Computed values

crystal & case & method & remark & result \\
\hline
low-cristobalite SiO2(101) surface with 4.9 F per 100 Å² & etch step (*O)3SiF + CH3F(g) → (*O)2SiF2 + *OCH3 (CH3F breaking the Si-O back bond), 1.63 nm² cell & HSE06-D3(BJ)//r2SCAN+rVV10 with a ωB97M-V cluster correction & r2SCAN+rVV10 missed its lab check on barriers & activation barrier (from the adsorbed state) 2.85 eV; transition-state energy (relative to the separated reactants) 2.60 eV; reverse barrier 2.38 eV; overall barrier (largest rise from any state to a later one) 2.85 eV \\
Si(111) with a full layer of H, one on each top Si atom & etch step (*Si)3SiF + HF(g) + H2O(g) → (*Si)2SiF2 + *SiH + H2O(g) (HF breaking the Si-Si back bond, with H2O as the proton's relay), 1.15 nm² cell & RPBE//r2SCAN+rVV10 & r2SCAN+rVV10 missed its lab check on barriers; a lower path may exist; other bonds change too & activation barrier (from the adsorbed state) 2.28 eV; transition-state energy (relative to the separated reactants) 1.93 eV; reverse barrier (from the adsorbed products) 1.97 eV \\